* MoWS3Se [P3m1, no. 156], biaxially strained by -1% in the (0001) plane: PBE+D3(BJ) energy relative to the unstrained structure 3.110 meV atom⁻¹, avg. in-plane stress (+ = tension) -2.842 GPa
* ZnCdMn2 [P4/mmm, no. 123]: GGA-PBE density of states within about 0.2 eV of the Fermi energy 0.808 states/eV per atom, mean magnitude of the group velocity on the Fermi surface 3.290 10⁵ m/s, spin polarisation of the electronic states near the Fermi level -64.52 %, highest spin moment of any atom 3.167 Bohr magnetons